DFT results

With harmonic transition-state theory on r2SCAN+rVV10//rev-vdW-DF2, we obtain for the decomposition of surface-bound Ru(OH) to surface-bound RuO and hydrogen adatom on Ru(0001) (remark: the same calculation in rev-vdW-DF2 missed its lab check on barriers) a log10 of the forward rate coefficient in s⁻¹ at 200 °C of -0.3, a log10 of the forward rate coefficient in s⁻¹ at 300 °C of 1.8, a log10 of the forward rate coefficient in s⁻¹ at 400 °C of 3.3 and a log10 of the backward rate constant in site⁻¹ s⁻¹ at 300 °C and unit coverages of 2.9.
Calculations on the scission by HF(aq) with H3PO4(aq) of the Si–N bond in the Si(NH2)3-NH2 cluster model of SiN_x (associative route in 1 M pre-associated etchant with 3 extra explicit solvent waters) with PBE0-D3(BJ)/SMD//B3LYP-D4 (remark: this method missed its lab check; in ωB97M-V/SMD it lies below a neighboring minimum, so is no barrier from that side) yield a ΔG‡(TS2, H transfer) measured from the separated reactants at 25 °C of -95.7 kJ/mol.
Calculations on the reaction SiH2Cl2(g) → SiHCl2* + H* (dissociative adsorption) at two bonded surface atoms (bare Ge and bare Ge) on H/Si(110) surface, H-covered everywhere but the reaction site (1.25 nm² slab cell) with r2SCAN+rVV10 yield a zero-point energy correction to the activation energy from the adsorbed state of -0.02 eV, a difference in zero-point energy between the transition state and the separated reactants of -0.02 eV, a ZPE correction to the adsorption energy of the unreacted adsorbed state of 0.00 eV and a difference in zero-point energy between the product and the separated reactants (product minus reactants) of 0.02 eV.
With r2SCAN+rVV10, we obtain for one Ar atom in amorphous Si40O70 (SiOₓ, x = 1.75) (at the TS, bottleneck of one cell, ring = 7 Si + 6 O, d(bottleneck center–nearest atom) = 2.17 Å in the unperturbed host, guest–host d_min = 2.62 Å for Ar···O) (remark: the glass is a bond-switching model) a net Bader charge of the argon atom of -0.01 e, a largest single-atom displacement of the glass network of 0.54 angstrom and a strain energy E_strain of the host glass of 0.60 eV.
With r²SCAN, we obtain for an O atom (bonded to 1 In and 3 Zn; 3.04 Å from the defect) at an O vacancy (charge 0; the missing O was bonded to 1 In, 2 Ga and 1 Zn; nearest metals In at 1.2 Å, Ga at 1.7 Å, Ga at 2.3 Å, Zn at 2.6 Å and In at 3.6 Å) in melt-quenched amorphous InGaZnO4 (quench rate 270 K/ps) (remark: such values missed their lab check; a learned potential made the glass) a ¹⁷O C_Q of -2.18 MHz and an asymmetry η_Q of the quadrupole coupling tensor of 0.81.
With rev-vdW-DF2//r2SCAN+rVV10, we obtain for the reaction [C2H3O2]* + Ru(PhEt)(Et-chd) → [C2H3O2]Ru(PhEt)* + Et-chd (Ru(PhEt)(Et-chd) = (1-ethyl-1,4-cyclohexadiene)(ethylbenzene)ruthenium) at a full inhibitor layer of acetic acid (bound by AcOH + OH* → C2H3O2* + H2O; 3.4 per nm²) on amorphous SiO2 with 4.1×10¹⁴ OH/cm² (lateral cell area: 1.45 nm²) (remark: not checked against measurements; from a constrained structure, not a true saddle; one patch of a glass that a learned potential made; the products lie above the transition state; the slab has a lower form) an apparent barrier (transition state vs. separated reactants) of 1.56 eV.
Calculations on interstitial H in amorphous In-Ga-Zn oxide (In:Ga:Zn = 1:2:1) (charge -1, with H bonded to Ga at 1.53 Å, and 2.60 Å from the nearest O) with r²SCAN (remark: a learned potential made the glass; this method's wavenumbers just missed their lab check) yield a harmonic ν_max of H of 2055 cm-1 and a H Bader charge of -0.34 e.
Calculations on Sn_Zn in ZnO (defects of charge +2 at 1×10²⁰ cm⁻³, no scattering by free electrons or holes, mean over crystal directions) with HSE06 (partly with r2SCAN force constants) + T-matrix and Boltzmann transport (remark: the same calculation in r2SCAN missed its lab check on dopants that give free carriers; the defect's scattering is probably a little low; the change in the bonds probably reaches beyond the atoms calculated) yield a lattice thermal conductivity κ_L at room temperature including only the force-constant perturbation of the defect of 42.1 W m⁻¹ K⁻¹.
With HSE06 (relaxed in HSE06), we obtain for a peroxo defect of charge +2 arising from hole self-trapping in noncrystalline In-Zn oxide (In:Zn molar ratio 1:5) (averaged over VBM sites) (remark: a learned potential made the glass; not checked against measurements, and a related check on crystals missed) an effective electron correlation energy (U) of -0.52 eV.
Calculations on SiMe2Cl2 adsorbed on hydroxylated monoclinic ZrO2(-111), with 4.5 bridging OH per nm² (intact molecule, surface coverage 0.75 nm^-2) with ωB97M-V//r2SCAN+rVV10 (remark: not checked against measurements; partly dissociated, with a bond stretched by over 18%; at best metastable, as a reacted form is lower in r2SCAN+rVV10; a bond of the surface opens) yield an E_ads (negative for stable adsorption) of -1.08 eV.
Calculations on electron-impact cracking of Hf(SiH3)Cl3 gas to HfCl3⁺ + SiH3 + 2e⁻ with CCSD(T)//ωB97X-D3(BJ) (remark: not checked against measurements) yield a thermochemical reaction threshold ΔE(0 K) of 10.45 eV.
Calculations on the reaction Mo(cht)(CO)3 → Mo(cht)(CO)2* + CO (Mo(cht)(CO)3 = tricarbonyl(cycloheptatriene)molybdenum) on amorphous Al2O3 with 7.2×10¹⁴ OH/cm² (lateral cell area: 1.11 nm²) with optB88-vdW//r2SCAN+rVV10 (remark: r2SCAN+rVV10 missed its lab check on barriers; one patch of a glass that a learned potential made; the slab has a lower form) yield an activation barrier from the adsorbed state of 1.42 eV and an apparent barrier (transition state vs. separated reactants) of 0.15 eV.
Calculations on a Si dangling bond (backed by two Si and one Ge, a centre of the Pb family) near the interface of SiO2 layer on Si0.75Ge0.25(001) strained to match silicon in-plane (0.9 Å into the Si0.75Ge0.25 from interface 1, total charge 0, reaction: Si• + HF → Si-F + H) with HISS + transition-state theory with a kT/h prefactor (remark: one path at one site in one model; the released atom ends up bonded, not free; not checked against measurements) yield a log10 of the ZPE-corrected forward rate constant in s⁻¹ at 125 °C of -5.9 and a log10 of the ZPE-corrected forward rate constant in s⁻¹ at 400 °C of 2.0.
Calculations on the gas-phase dissociative electron attachment e⁻ + Mg(OH)(OtBu) → Mg(OtBu)⁻ + OH with PBE0-D3(BJ)//ωB97X-D3(BJ) (remark: not checked against measurements) yield a thermochemical reaction threshold ΔE(0 K) of 3.15 eV.
With HSE06, we obtain for an N dangling bond bonded to three Ga in the Al2SiO5/GaN(0001) interfacial region (1.1 Å into the GaN from interface 2, the N face, (000-1), of GaN against Al2SiO5, total charge 0, reaction: among the atoms of N• + H2, a step that breaks N-H and forms N-H) (remark: one path at one site in one model; a more direct path may be much lower; the dangling bond's spin starts on another atom; not checked against measurements) an apparent activation energy relative to the separated neutral dangling bond and gas-phase H2 of 0.89 eV.
Calculations on the reaction CF2ClBr(g) + e⁻ → CF2Cl(g) + Br⁻(g) with ωB97M-V//ωB97X-D3(BJ) (remark: not checked against measurements) yield a thermochemical reaction threshold ΔE(0 K) of -0.49 eV.
Calculations on the formation of Al(N(CH3)2)* and F* from Al(N(CH3)2)F* on the Al-terminated (110) facet of Al3Ti with harmonic transition-state theory on RPBE//rev-vdW-DF2 yield a log10 of the forward rate coefficient in s⁻¹ at 200 °C of 1.7, a log10 of the forward rate coefficient in s⁻¹ at 300 °C of 3.7, a log10 of the forward rate coefficient in s⁻¹ at 400 °C of 5.0 and a log10 of the backward rate constant in site⁻¹ s⁻¹ at 300 °C and unit coverages of 12.3.
Calculations on the gas-phase ion-pair formation e⁻ + W(NtBu)2(NMe2) → W(NtBu)2⁺ + NMe2⁻ + e⁻ with B2GP-PLYP-D3(BJ)//ωB97X-D3(BJ) (remark: not checked against measurements; spin-contaminated) yield a thermochemical reaction threshold ΔE(0 K) of 10.12 eV.
With GGA-PBEsol, we obtain for aluminum-doped monoclinic HfO2, S.G. P21/c, 6.25% cation-site doping, O-site vacancies 1.56% compensating and 1.56% uncompensated (zero pressure, one Hf30Al2O62 SQS) (remark: not checked against measurements) a shortest lattice parameter of the pseudocubic cell of 5.091 angstrom, a median of the three pseudocubic lattice parameters of 5.134 angstrom and a maximum pseudocubic lattice parameter of 5.265 angstrom.
With LAK on r2SCAN+rVV10 geometries, we obtain for 2H-MoSe2 (space group P63/mmc) with Cl replacing 2.08% of the Se atoms (6.7×10²⁰ cm⁻³) (bulk layered structure, periodically repeated neutral impurities, r2SCAN+rVV10 lattice of the pure host, spin-orbit coupling not included) (remark: not checked against measurements; one dopant per cell can't show mixed charge states) a number of conduction electrons per impurity atom of 1.
With r²SCAN, we obtain for an O atom (bonded to 2 In, 1 Ga and 1 Zn; 2.99 Å from the defect) at interstitial H (charge +1; as a hydroxyl; nearest metals Ga at 2.5 Å, Zn at 2.6 Å, In at 2.7 Å, Zn at 2.8 Å and In at 3.0 Å) in amorphous mixed oxide of indium, gallium and zinc in the atomic proportions 2:1:1 (remark: not checked against measurements; a learned potential made the glass; includes a lasting rearrangement of the glass; without the cell's charged background, about 0.2 eV higher per unit of positive charge; with the core hole its sign may differ) an O 1s binding energy shift without final-state effects, relative to the O average in the defect-free film of 0.49 eV and an initial-state ΔBE(O 1s) vs. the same atom without the defect of 0.44 eV.
With LDA on r2SCAN geometries, we obtain for the antiphase boundary on (110) in SiC (F-43m) (after sliding sideways from the ideal structure, with 2×10²⁰ free electrons per cm³) (remark: not checked against measurements) a fault energy per unit area of 2076 mJ/m².
Calculations on Si(nPr)Cl3 adsorbed on β-Si3N4(0001) with 6.0 NH2 and 6.0 NH per nm² (coverage 0.67 per nm², intact) with HSE06-D3//r2SCAN+rVV10 (remark: not checked against measurements) yield an E_ads (negative for stable adsorption) of -0.64 eV.
Calculations on SrPt2 (Fd-3m) (r2SCAN structure) with PBEsol + Boltzmann transport with a constant mean free path (remark: the same calculation in r2SCAN missed its lab check; the mean Hall coefficient's sign depends on the scattering that is assumed) yield a low-field ordinary Hall constant at 295 K (positive if hole-like) of -1.60 ×10⁻¹⁰ m³/C.